When a complex of a Mn atom occupying a Ga lattice site and H in an interstitial position in alpha-GaN (charge 0, spin 5/2, about C3v symmetry, nucleus: Mn with 1 H at 1.90 Å and 4 N at 2.00 to 2.46 Å, part of the defect and with the most spin) is calculated with r2SCAN on HSE06 geometries (remark: not checked against measurements), the quadrupole coupling eQVzz/h of ⁵⁵Mn is 125 MHz.